| compound | space group | case | method | remark | result |
|---|---|---|---|---|---|
| amorphous indium gallium zinc oxide with an atomic ratio of In:Ga:Zn = 4:2:3 | - | O atom (bonded to 4 In; 3.19 Å from the defect) at interstitial H (charge +1; as a hydroxyl; nearest metals In at 2.6 Å, In at 2.6 Å, In at 2.7 Å, Ga at 2.8 Å and In at 3.0 Å) | HSE06 on r2SCAN geometries | such values missed their lab check; a learned potential made the glass | C_Q (e²qQ/h) of ¹⁷O 3.03 MHz |
| bare TiN(100) | - | C atom (bonded to F and 2 C; one of 2 alike) of intact adsorbed hexafluorobutadiene, coverage 0.86 per nm² | r2SCAN ΔSCF on r2SCAN+rVV10 geometries | not checked against measurements; partly dissociated, with a bond stretched by over 18%; at best metastable, as a reacted form is lower | core-level C 1s binding-energy shift (relative to C bonded to 2 C and F in gaseous C4F6, after adding the adsorbate-free surface's work function) -4.94 eV; initial-state part of the C 1s shift (relative to C bonded to 2 C and F in gaseous C4F6, after adding the adsorbate-free surface's work function) -1.84 eV; final-state (screening) part of the C 1s shift (relative to C bonded to 2 C and F in gaseous C4F6, after adding the adsorbate-free surface's work function) -3.10 eV |
| gaseous Mo(CO)5(PMe3) | - | name: pentacarbonyl(trimethylphosphine)molybdenum | ωB97M-V without VV10//ωB97X-D3(BJ) | - | dipole moment 5.13 D |
| gaseous Ni(CO) | - | name: carbonylnickel | ωB97M-V//ωB97X-D3(BJ) | not checked against measurements; unsure, as CCSD(T) disagrees; the double hybrid and the other functionals disagree | vertical ionization potential 7.50 eV |
| wurtzite Al0.75Sc0.25N with Zn on 2.08% of the cation sites and Si on 2.08% of the cation sites | - | stress-free, one quasi-random Al34Sc12SiZnN48 cell, lowest unconstrained path found for polarization reversal in 48 formula units | LDA | not checked against measurements | ΔEsw (switching barrier) 73.7 meV per formula unit |
| SiH3OH* → SiH2OH* + H* on Mo(321) | - | - | rev-vdW-DF2 | this method missed its lab check; it probably has a faster way to split | forward barrier Ea,fwd, referenced to the adsorbed reactant 0.13 eV; transition-state energy relative to the gas-phase reactant -2.27 eV |
| beta-Si3N4 | P63/m | interstitial Au, net spin 1 μB at charge -2 and 0 μB at charge -3 | r²SCAN | one charge is never the lowest (negative U); such barriers missed their lab check, and real ones can be far lower | classical electron trapping barrier from configuration-coordinate potential energy curves, defect charge -2 before capture 0.07 eV; electron capture barrier from Marcus theory (initial charge state -2) 0.06 eV |
| gaseous NiO2 | - | name: nickel dioxide | ωB97M-V without VV10//ωB97X-D3(BJ) | a ground state's spin is unsure | dipole moment 0.00 D |
| zinc oxide | - | complex formed by an O-site vacancy and interstitial H, charge +1, atom: O with 4 Zn at 1.91 to 2.02 Å, 3.2 Å from the defect | PBEsol ΔSCF on r2SCAN geometries | such values missed their lab check; the H fills the vacancy | O 1s XPS chemical shift relative to the defect-free host 0.56 eV |
| amorphous oxide of In and Zn in the atomic ratio 1:1 | - | O atom (neighbours Zn at 1.93 Å (which has 4 O), Zn at 1.94 Å (4 O), Zn at 1.97 Å (4 O), Zn at 1.98 Å (5 O); 2.41 Å from the defect) at interstitial H (charge 0; as H on metal; nearest metals Zn at 1.8 Å, Zn at 1.8 Å, In at 3.6 Å, In at 3.6 Å and Zn at 3.6 Å) | HSE06 on r2SCAN geometries | a learned potential made the glass; this form is never the stable one in HSE06 | Ns↑ − Ns↓ in the atom's PAW sphere 0.007 electrons; α minus β p-electron population in the atom's PAW sphere 0.138 electrons |
| CH3N(C)CH2CH2N(CH)CH3 adsorbed on Al/Ni-terminated NiAl(110) | - | - | rev-vdW-DF2 | - | net adsorbate charge (Bader partitioning of the electron density) -1.76 e; work function shift on adsorption at 1 adsorbate per 0.94 nm² -1.53 eV; highest adsorbate normal-mode frequency (harmonic approximation) 3043 cm^-1 |
| P21/c-phase ZrO2 doped with germanium (3.12% of cations) and containing uncompensated oxygen vacancies (1.56% of oxygen sites) | - | stress-free, one quasi-random Zr31GeO63 cell | r2SCAN+rVV10 | - | effective number of nearest neighbors of Ge 3.0; mean bond distance of Ge to its bonded neighbours 1.961 angstrom; effective number of nearest neighbors of Zr 6.6; mean bond distance of Zr to its bonded neighbours 2.139 angstrom; effective number of nearest neighbors of O 3.4; mean bond distance of O to its bonded neighbours 2.136 angstrom |
| copper | Fm-3m | Si_Cu-C_i pair, 108-site supercell, 1.84 Å apart, sharing no host neighbours, C beside 5 Cu | r²SCAN | - | change in relaxation volume upon pair formation -0.1 Å^3; largest displacement among the host lattice atoms 0.15 angstrom; Bader charge on Si 0.88 e; shortest silicon-copper distance 2.37 angstrom; distance of the silicon atom from its nominal lattice position 0.30 angstrom; Bader charge on C -1.48 e |
| gaseous HfCpCl2 | - | name: dichloro(cyclopentadienyl)hafnium | binary-encounter-Bethe (BEB) theory on Hartree-Fock orbitals with an ωB97M-V threshold | not checked against measurements; Hartree-Fock's electronic state may differ from DFT's | electron-impact TICS at 8 eV 0.213 Å²; electron-impact TICS at 10 eV 0.572 Å²; electron-impact TICS at 12 eV 1.38 Å²; electron-impact TICS at 15 eV 3.73 Å²; electron-impact TICS at 20 eV 8.32 Å²; electron-impact TICS at 30 eV 14.6 Å² |
| 2-atom Ag nucleus on an Ir(111) substrate | - | lowest form found, unreacted with the surface | GGA-PBEsol | the same calculation in r2SCAN+rVV10 missed its lab check | cluster binding energy per atom vs. separated adatoms on the surface (positive = bound) 0.05 eV; single-atom removal energy, referenced to an isolated adatom on the surface 0.10 eV; energy per atom above the bulk-metal reference 0.18 eV; per-atom atomization energy of the supported cluster, to free atoms and the bare surface 2.91 eV |
| (In, Ta)-codoped t-ZrO2 (P42/nmc) with dopants on 12.5% and 12.5% of cation sites, respectively | - | stress-free, one quasi-random Zr24In4Ta4O64 cell | HSE06 on r2SCAN+rVV10 geometries | not checked against measurements | calculated E_gap (counting any defect levels) 5.41 eV |